First-principles data

YScNb2O8 (P2)
functional: r²SCAN
density: 5.150 g/cm³
mean distance to the nearest neighbour: 1.954 Å
lattice constant a: 5.006 Å
lattice constant b: 5.587 Å
lattice constant c: 5.172 Å
β of the conventional cell: 93.74 °

Mg3RuPd2InGe2 (Amm2)
functional: r²SCAN
density: 7.091 g/cm³
mean distance to the nearest neighbour: 2.635 Å
lattice constant a: 3.231 Å
lattice constant b: 12.65 Å
lattice constant c: 7.410 Å
mean distance from Ge to its 4 nearest neighbours: 2.590 Å

Zr3Co4Si4 (Immm)
functional: r²SCAN
density: 6.731 g/cm³
mean distance to the nearest neighbour: 2.441 Å
lattice constant a: 3.772 Å
lattice constant b: 6.426 Å
lattice constant c: 12.66 Å
mean distance from Zr to its 6 nearest neighbours: 2.745 Å

Zr4Zn2ON (Amm2)
functional: r²SCAN
density: 7.039 g/cm³
mean distance to the nearest neighbour: 2.328 Å
lattice constant a: 4.390 Å
lattice constant b: 3.275 Å
lattice constant c: 17.25 Å
mean distance from O to its 6 nearest neighbours: 2.295 Å

MgSn4Se5 (C2/m)
functional: HSE
density: 5.671 g/cm³
mean distance to the nearest neighbour: 2.846 Å
lattice constant a: 13.95 Å
lattice constant b: 4.184 Å
lattice constant c: 10.31 Å
β of the conventional cell: 119.6 °

Fe4Co4Pt (Imm2)
functional: GGA-PBEsol
density: 10.58 g/cm³
mean distance to the nearest neighbour: 2.467 Å
lattice constant a: 3.507 Å
lattice constant b: 7.634 Å
lattice constant c: 7.671 Å
mean distance from Co to its 12 nearest neighbours: 2.519 Å

CdZn2STeSe (I2_12_12_1)
functional: HSE
density: 5.789 g/cm³
mean distance to the nearest neighbour: 2.536 Å
lattice constant a: 4.102 Å
lattice constant b: 7.080 Å
lattice constant c: 19.03 Å
mean distance from Te to its 4 nearest neighbours: 2.736 Å

AgRa2ReS4O2 (I4/mmm)
functional: r²SCAN
density: 6.761 g/cm³
mean distance to the nearest neighbour: 2.438 Å
lattice constant a: 7.018 Å
lattice constant c: 9.040 Å
mean distance from O to its nearest neighbour: 1.798 Å
mean distance from S to its nearest neighbour: 2.436 Å